r2SCAN meta-GGA gives the nitrogen-zirconium pair (Nᵢ–Zr(Al)) in 2H-aluminium nitride (charge -2, atom: Zr with 6 N at 2.09 to 2.94 Å, part of the defect) a Zr Bader charge q (ground state) of 2.21 e.